compound, system, method, remark, result
bare Cu(111) slab, "RuO4 adsorbed on a full inhibitor layer of octylphosphonic acid (bound by OctPO3H2 → PC8H18O3* + ½ H2; 5.4 per nm²), less one molecule per cell,, simulation cell cross-section 1.48 nm²", transition-state theory on rev-vdW-DF2//r²SCAN+rVV10, not checked against measurements; it binds more strongly between the inhibitors; the reference layer relaxed to a lower form; with estimated vibrations, Arrhenius activation energy of molecular desorption at 250 °C 0.34 eV; log10(k_des/s⁻¹) for molecular desorption at 150 °C 11.4; log10(k_des/s⁻¹) for molecular desorption at 250 °C 12.2; log10(k_des/s⁻¹) for molecular desorption at 350 °C 12.7
"amorphous MoO3 with 4.1 OH per nm² (a model of molybdenum's native oxide), carrying the product of Mo(cht)(CO)3 → Mo(cht)(CO)2* + CO", "reaction Mo(cht)(CO)2* + H2 → MoH(cht)(CO)2* + H* (with that H on an atom that held the fragment), simulation cell cross-section 1.46 nm²", rev-vdW-DF2//r²SCAN+rVV10, not checked against measurements; a higher saddle may lie on the way; a lower path may exist; a spin crossing wasn't calculated; one patch of a glass that a learned potential made; the precursor's own reaction is doubtful; the reference surface relaxed to a lower form; the surface rearranged as it relaxed, transition-state energy referenced to the reactants at infinite separation 1.74 eV
adsorbate-free amorphous HfO2, "tricarbonyl(2,3-dimethylbutadiene)ruthenium adsorbed, A = 1.19 nm², P = 10 Pa", transition-state theory on ωB97M-V//r²SCAN+rVV10, not checked against measurements; one patch of a glass that a learned potential made, "log10 θeq of the intact molecule at 250 °C, neglecting reactions -2.6"
bare TiN(100) surface, "reaction Ru(cymene)(chd) → Ru(cymene)* + chd* (Ru(cymene)(chd) = (1,3-cyclohexadiene)(p-cymene)ruthenium) at a full inhibitor layer of butanethiol (bound by BuSH → C4H9S* + ½ H2; 5.6 per nm²), less one molecule per cell,, A = 1.78 nm², P = 10 Pa", transition-state theory on optB88-vdW//r²SCAN+rVV10, "not checked against measurements; from a constrained structure, not a true saddle; the final products' energy is unknown; the reference layer relaxed to a lower form; with estimated vibrations", "log10 of the net rate per site in s⁻¹ at 150 °C, ignoring competing reactions -96.1; log10 of the net rate per site in s⁻¹ at 250 °C, ignoring competing reactions -78.3; log10 of the net rate per site in s⁻¹ at 350 °C, ignoring competing reactions -66.1"
amorphous SiO2 with 4.1 OH per nm², "reaction [C7H5O2]* + MoO2Cl2 → Cl* + [C7H5O2]MoO2Cl at a full inhibitor layer of benzoic acid (bound by PhCOOH + OH* → C7H5O2* + H2O; 3.4 per nm²), 1.45 nm² cell", optB88-vdW//r²SCAN+rVV10, not checked against measurements; one patch of a glass that a learned potential made; the by-product is still bonded; the slab has a lower form, reaction energy ΔEr from isolated reactants to the intermediate before by-product release 0.56 eV
"Si(100)-(2×1), with one H on each dimer atom, carrying the product of Si-H* + Ru(dmpd)2 → Si-Ru(dmpd)* + Hdmpd (with further changes of bonds)", "reaction RuH(dmpd)* + H2 → RuH2* + Hdmpd, 1.18 nm² cell, gas at 10 Pa", transition-state theory on optB88-vdW//r²SCAN+rVV10, not checked against measurements; a higher saddle may lie on the way; includes a rearrangement of the surface; other bonds change too; the precursor's own reaction is doubtful, "Arrhenius activation energy at 250 °C, relative to the adsorbed state 0.97 eV; log10(k/s⁻¹) from the adsorbed state at 250 °C 5.5; log10 of the forward turnover frequency in s⁻¹ at 250 °C, neglecting the reverse reaction -4.7"
bare W(110) slab, "reaction Hf(NMe2)4 → Hf(NMe2)3* + NMe2* (Hf(NMe2)4 = tetrakis(dimethylamido)hafnium) at a full inhibitor layer of pentanenitrile (bound by BuCN → C5H8N* + ½ H2; 2.7 per nm²), A = 1.48 nm², P = 10 Pa", transition-state theory on r²SCAN+rVV10, "not checked against measurements; the product can fall back, so it assumes a further step that takes 1 s; with estimated vibrations", "log10 of the net rate per site in s⁻¹ at 150 °C, ignoring competing reactions -21.7; log10 of the net rate per site in s⁻¹ at 250 °C, ignoring competing reactions -21.3; log10 of the net rate per site in s⁻¹ at 350 °C, ignoring competing reactions -21.1"
"clean CoSi2(111) whose top three atomic planes are Si, Co and Si, in that order", "tetrakis(dimethylamido)hafnium adsorbed on a full inhibitor layer of aniline (bound by aniline → C6H6N* + H*; 3.6 per nm²), less one molecule per cell,, simulation cell cross-section 1.10 nm²", r²SCAN+rVV10, not checked against measurements, E_ads of the molecule (negative = bound) -0.96 eV
4H-SiC(0001) slab with every top-layer silicon atom terminated by one OH group, "reaction Mo(PhEt)2 → Mo(PhEt)* + PhEt (Mo(PhEt)2 = bis(ethylbenzene)molybdenum), A = 0.98 nm², P = 10 Pa", transition-state theory on rev-vdW-DF2//r²SCAN+rVV10, not checked against measurements; on the hexagonally stacked one of this polytype's two terraces; the path was followed in a higher electronic state, Arrhenius-form activation energy for release of the gaseous product from the surface at 250 °C 0.50 eV; log10 of the first-order rate constant for desorption of the gaseous product in s⁻¹ at 250 °C 12.4
"β-Si3N4(0001) with 6.0 OH and 6.0 NH per nm², carrying the product of O-H* + Ru(cymene)(chd) → O-Ru(cymene)(chd·H)*", "reaction Ru(cymene)(chd·H)* + H2 → Ru(chd·H)(H2)* + cymene, A = 1.50 nm², P = 10 Pa", transition-state theory on rev-vdW-DF2//r²SCAN+rVV10, "not checked against measurements; a lower path may exist; from a constrained structure, not a true saddle; the slab has a lower form; with estimated vibrations", log10(k/s⁻¹) from the adsorbed state at 250 °C -2.3
"hydroxylated wurtzite ZnO(0001), with 5.6 bridging OH per nm²", "reaction O-H* + Hf(NEtMe)4 → O-Hf(NEtMe)3* + HNEtMe (Hf(NEtMe)4 = tetrakis(ethylmethylamido)hafnium), 1.08 nm² cell, gas at 10 Pa", transition-state theory on HSE06-D3(BJ)//r²SCAN+rVV10, r2SCAN+rVV10 missed its lab check on sticking probabilities; crowded by its periodic images; includes a rearrangement of the surface; other bonds change too; the polar slab has an unscreened field; with estimated vibrations, "Arrhenius activation energy at 250 °C, relative to the adsorbed state 0.50 eV; log10(k/s⁻¹) from the adsorbed state at 250 °C 9.5"
bare Mo(110) slab, "reaction MoCl5 → MoCl4* + Cl* at a full inhibitor layer of phenylphosphonic acid (bound by PhPO3H2 → PC6H6O3* + ½ H2; 2.0 per nm²), A = 1.54 nm², P = 10 Pa", transition-state theory on r²SCAN+rVV10, "not checked against measurements; each molecule is taken to wait as the bound ion; from a constrained structure, not a true saddle; other bonds change too; the adsorbed precursor is ionized, so this holds only at about one per cell; the inhibitors move aside, over an unknown barrier; with estimated vibrations", "log10 of the net rate per site in s⁻¹ at 250 °C, ignoring competing reactions -0.8; log10 of the net rate per site in s⁻¹ at 400 °C, ignoring competing reactions 2.1; log10 of the net rate per site in s⁻¹ at 550 °C, ignoring competing reactions 3.3"
amorphous Al2O3 with 7.2 OH/nm², "reaction O-[C3H9Si]* + WF6 → O-WF5* + [C3H9Si]F at a full inhibitor layer of (dimethylamino)trimethylsilane (bound by SiMe3(NMe2) + H* → SiC3H9* + C2H7N; 2.7 per nm²), simulation cell cross-section 1.11 nm²", HSE06-D3(BJ)//r²SCAN+rVV10, not checked against measurements; one patch of a glass that a learned potential made; the slab has a lower form, "transition-state energy referenced to the reactants at infinite separation 0.67 eV; reaction barrier from the adsorbed state 1.12 eV; E(adsorbed products) − E(separated reactants) -1.85 eV; reaction energy to the fully separated products, referenced to the separated reactants -1.07 eV"
bare Co(0001) slab, "reaction MoO2Cl2 → MoOCl2* + O* at a full inhibitor layer of butylphosphonic acid (bound by BuPO3H2 → PC4H10O3* + ½ H2; 5.4 per nm²), less one molecule per cell,, simulation cell cross-section 1.47 nm²", optB88-vdW//r²SCAN+rVV10, "not checked against measurements; the inhibitors move aside, over an unknown barrier", E(adsorbed products) − E(separated reactants) -0.78 eV
bare Ru(0001) slab, "reaction Ru(EtCp)(dmpd) → C14H19Ru* + H* (by C-H scission; Ru(EtCp)(dmpd) = (2,4-dimethylpentadienyl)(ethylcyclopentadienyl)ruthenium) at a full inhibitor layer of ethanol (bound by EtOH → C2H5O* + ½ H2; 5.7 per nm²), simulation cell cross-section 1.57 nm²", r²SCAN+rVV10, "not checked against measurements; the inhibitors move aside, over an unknown barrier", E(adsorbed products) − E(separated reactants) 0.60 eV
a-WO3 with 4.1 OH/nm² (W native oxide model), "reaction O-[C6H11]* + MoCl5 → O-MoCl4* + [C6H11]Cl at a full inhibitor layer of 3-hexyne (bound by hexyne + H* → C6H11*; 2.7 per nm²), less one molecule per cell,, simulation cell cross-section 1.46 nm²", HSE06-D3(BJ)//r²SCAN+rVV10, "not checked against measurements; a higher saddle may lie on the way; from a constrained structure, not a true saddle; its electronic state is in doubt; may be too low, as electrons probably enter the slab's coarsely sampled conduction band; one patch of a glass that a learned potential made", transition-state energy referenced to the reactants at infinite separation 2.51 eV; reaction barrier from the adsorbed state 3.50 eV
"amorphous Ta2O5 with 4.7 OH per nm², carrying the product of O-H* + MoO2Br2 → O-MoO2Br* + HBr", "reaction MoO2Br* + H2 → MoHOBr(OH)*, 1.27 nm² cell, gas at 10 Pa", transition-state theory on HSE06-D3(BJ)//r²SCAN+rVV10, not checked against measurements; one patch of a glass that a learned potential made; the precursor's own reaction is doubtful; the reference surface relaxed to a lower form; the slab has a lower form; with estimated vibrations, log10(k/s⁻¹) from the adsorbed state at 250 °C -4.9
bare NiAl(110) surface, "reaction Hf(MeCp)2Me(OMe) → C14H19HfO* + H* (by C-H scission; Hf(MeCp)2Me(OMe) = methoxo(methyl)bis(methylcyclopentadienyl)hafnium), simulation cell cross-section 0.92 nm²", RPBE//r²SCAN+rVV10, r2SCAN+rVV10 missed its lab check on barriers, reaction barrier from the adsorbed state 1.22 eV; transition-state energy referenced to the reactants at infinite separation 1.81 eV
"model ruthenium native oxide, disordered RuO2 on Ru(0001), OH density 3.8 per nm²", "tetrakis(dimethylamido)molybdenum adsorbed, A = 1.57 nm², P = 10 Pa", transition-state theory on rev-vdW-DF2//r²SCAN+rVV10, not checked against measurements; includes a change of the surface's moments; includes a rearrangement of the surface; its electronic state is in doubt; one patch of a glass that a learned potential made, "log10 θeq of the intact molecule at 250 °C, neglecting reactions 0.0"